Calculated properties

| Compound | Space group | Theory | Result |
|---|---|---|---|
| Cu1 Hg1 K1 S2 | I-4m2 | DFT (r2SCAN) | calculated density 5.44 g/cm3; formation energy with respect to competing phases 134 meV per atom; E_coh per atom 2.75 eV atom⁻¹ |
| La3Sn4 | Cmcm | DFT (PBE) | calculated density 6.72 g/cm3; formation energy with respect to competing phases 5 meV per atom; E_coh per atom 4.39 eV atom⁻¹; density of states at the Fermi energy 0.46 per eV per atom |
| Li1 O6 Os1 W1 | P-42_1m | r2SCAN+U | calculated density 8.08 g/cm3; formation energy with respect to competing phases 14 meV per atom |
| Ag1 Na1 Te1 | Pnma | DFT (r2SCAN) | calculated density 5.67 g/cm3; formation energy with respect to competing phases -39 meV per atom; E_coh per atom 2.73 eV atom⁻¹ |